Titanium incorporated on the hafnium sublattice in ferroelectric orthorhombic hafnium dioxide (net spin 2 μB at charge +2 and 1 μB at charge +1) was studied in HSE06 (remark: the same atoms are lower as another defect; the host itself traps this carrier about as well), where its transition level above valence band (+2/+1) equals 0.43 eV and its transition level below conduction band (+2/+1) equals 5.66 eV.